## Sr₂BO₃Br (P321, No. 150)
DFT-PBEsol results
ΔEf: -2.67 eV/atom